{"compound": "H-terminated Ge(110) (one H per top Ge atom) with 1.5 H per nm² additionally adsorbed", "system": "1.36 nm² cell", "method": "r2SCAN+rVV10", "remark": "a rebuilt layer, which a real surface needn't reach; from a provisional projection", "mean H-Ge ICOHP for added H bonded to 1 Ge [eV]": -6.07, "mean BO(H–Ge) by ICOBI, added H bonded to 1 Ge": 0.92}